We ran r2SCAN+rVV10 on Ce-substituted Pca2₁ Hf0.5Zr0.5O2, 12.5% of cation sites ((001) film, -2% biaxial strain, Hf14Zr14Ce4O64 SQS cell, homogeneous polarization switching via the tetragonal phase) (remark: this method missed its lab check; real films switch at far lower fields) and found that its intrinsic Ec from the steepest slope of the path (forward) is 10.7 MV/cm and its backward intrinsic coercive field (maximum-slope estimate from the switching path) is 9.7 MV/cm.
We ran r2SCAN meta-GGA on Pca2₁ Hf0.5Zr0.5O2 with 3.12% Sr on cation sites, compensated by vacancies on 1.56% of O sites (Zr16Hf15SrO63 SQS (one configuration), (111) film strained biaxially by +1%, collective polarization reversal with role reversal of polar and spacer layers) (remark: the same calculation in r2SCAN+rVV10 missed its lab check; real films switch at far lower fields) and found that its intrinsic Ec from the steepest slope of the path (forward) is 10.1 MV/cm and its backward intrinsic coercive field (maximum-slope estimate from the switching path) is 10.0 MV/cm.
We ran r2SCAN meta-GGA on tin-doped wurtzite ZnO (4.17% of the cation sites) with 4.17% compensating cation vacancies (zero external stress, single Zn44Sn2O48 SQS cell, concerted ferroelectric switching via layered hexagonal geometry) (remark: the same calculation in r2SCAN+rVV10 missed its lab check; real films switch at far lower fields) and found that its intrinsic Ec from the steepest slope of the path (forward) is 10.9 MV/cm and its backward intrinsic coercive field (maximum-slope estimate from the switching path) is 11.9 MV/cm.
When polar orthorhombic (Pca21) HfO2 with La on 12.5% of the cation sites and compensating vacancies on 3.12% of the O sites, with the dopants filling adjacent cation planes in turn, normal to the polar phase's b axis (polar–spacer layer exchange pathway, uniform ferroelectric switching in a Hf28La4O62 supercell at zero stress) is calculated with DFT (PBEsol) (remark: the same calculation in r2SCAN+rVV10 missed its lab check; real films switch at far lower fields), the intrinsic Ec from the steepest slope of the path (forward) is 10.6 MV/cm and the backward intrinsic coercive field (maximum-slope estimate from the switching path) is 8.0 MV/cm.
When polar orthorhombic (Pca21) Hf0.5Zr0.5O2 with Al on 6.25% of the cation sites and H on 3.12% of the anion sites (stress-free, one quasi-random Hf15Zr15Al2O62H2 cell, uniform polarization reversal with oxygen crossing the cation planes, through Pbcm) is calculated with r2SCAN+rVV10 (remark: this method missed its lab check; real films switch at far lower fields), the intrinsic Ec from the steepest slope of the path (forward) is 16.5 MV/cm and the backward intrinsic coercive field (maximum-slope estimate from the switching path) is 15.6 MV/cm.
We ran r2SCAN+rVV10 on Pca2₁ Hf0.75Zr0.25O2 with 6.25% Gd on cation sites, compensated by vacancies on 1.56% of O sites (zero stress, single Hf23Zr7Gd2O63 SQS, homogeneous polarization switching via Pbcm, O ions crossing the cation planes) (remark: this method missed its lab check; real films switch at far lower fields) and found that its intrinsic Ec from the steepest slope of the path (forward) is 17.9 MV/cm and its backward intrinsic coercive field (maximum-slope estimate from the switching path) is 16.9 MV/cm.
When cation-codoped polar orthorhombic HfO2 containing La (3.12% of cation sites) and V (3.12% of cation sites) (unstressed, a single quasi-random Hf30LaVO64 supercell, uniform P reversal in which polar and spacer layers trade places) is calculated with DFT-LDA (remark: the same calculation in r2SCAN+rVV10 missed its lab check; another path to the same state is lower; real films switch at far lower fields), the intrinsic Ec from the steepest slope of the path (forward) is 17.1 MV/cm and the backward intrinsic coercive field (maximum-slope estimate from the switching path) is 18.3 MV/cm.
When the polar o-phase of ZrO2 (Pca2₁) (film orientation (011), biaxial strain -3%, switching mode uniform, path via tetragonal) is calculated with DFT (PBEsol) (remark: the same calculation in r2SCAN+rVV10 missed its lab check; real films switch at far lower fields), the intrinsic Ec from the steepest slope of the path (forward) is 8.8 MV/cm and the backward intrinsic coercive field (maximum-slope estimate from the switching path) is 8.6 MV/cm.
When Ti-substituted Pca2₁ Hf0.5Zr0.5O2, 12.5% of cation sites (Hf14Zr14Ti4O64 SQS (one configuration), (001) film strained biaxially by 0%, collective polarization reversal with role reversal of polar and spacer layers) is calculated with r2SCAN meta-GGA (remark: the same calculation in r2SCAN+rVV10 missed its lab check; real films switch at far lower fields), the intrinsic Ec from the steepest slope of the path (forward) is 9.7 MV/cm and the backward intrinsic coercive field (maximum-slope estimate from the switching path) is 8.2 MV/cm.
We ran DFT (PBEsol) on wurtzite ZnO doped with Li on 8.33% of cation sites and charge-compensated by vacancies on 4.17% of the O sites (zero external stress, single Zn44Li4O46 SQS cell, concerted ferroelectric switching via layered hexagonal geometry) (remark: the same calculation in r2SCAN+rVV10 missed its lab check; real films switch at far lower fields) and found that its intrinsic Ec from the steepest slope of the path (forward) is 17.3 MV/cm and its backward intrinsic coercive field (maximum-slope estimate from the switching path) is 16.7 MV/cm.
When polar orthorhombic (Pca21) ZrO2 with uncompensated vacancies on 1.56% of the O sites ((111) film at +2% biaxial strain, Zr32O63 cell, uniform polarization reversal with the polar and spacer layers swapping roles) is calculated with r2SCAN+rVV10 (remark: this method missed its lab check; real films switch at far lower fields), the intrinsic Ec from the steepest slope of the path (forward) is 8.0 MV/cm and the backward intrinsic coercive field (maximum-slope estimate from the switching path) is 6.3 MV/cm.
When Ce-substituted Pca2₁ ZrO2, 12.5% of cation sites ((001) film, +2% biaxial strain, Zr28Ce4O64 SQS cell, homogeneous polarization switching via Pbcm with O crossing the cation planes) is calculated with r2SCAN+rVV10 (remark: this method missed its lab check; real films switch at far lower fields), the intrinsic Ec from the steepest slope of the path (forward) is 12.5 MV/cm and the backward intrinsic coercive field (maximum-slope estimate from the switching path) is 12.4 MV/cm.